With PBE, we obtain for GeNi2Si3Ti2 [Pm, #6] (+1% uniaxial strain along [100]) a volume per atom of 14.1 Å3/atom.
With LDA (VWN), we obtain for BeCdPb2Ti [P4/nmm, #129] a computed band gap of 0.00 eV.
Calculations on AlNbO6Pb2 [Pmm2, #25] with PBE (remark: doubtful) yield an electron band mass of 0.80 mₑ.
Calculations on MgSeTeZn [Pmm2, #25] (+1.5% biaxial strain in the (001) plane) with PBEsol yield an electron band mass of 0.13 mₑ.